Crystal	Space group	Functional	Remark	Hole eff. mass (directional harmonic avg.) [m_e]
Li$_4$PbSb$_2$	R$\bar{3}$m	SCAN+rVV10	doubtful: the cell isn't fully relaxed	0.343
Ag$_4$SSe	P4mm	r²SCAN+D3(BJ)	-	0.368